DFT results

WNbMo3 (No. 160); DFT (r2SCAN); volume 16 Å³ per atom
Ga4NP3 (P3m1); DFT (PBEsol); formation energy -0.3 eV per atom
ScNb2Mn3 (No. 123), pressurized to 8 GPa; MACE-MPA-0 (machine-learned potential); volume 14 Å³ per atom
VNi (No. 123); HISS+SOC (remark: without LO-TO splitting); highest zone-center phonon 311 cm⁻¹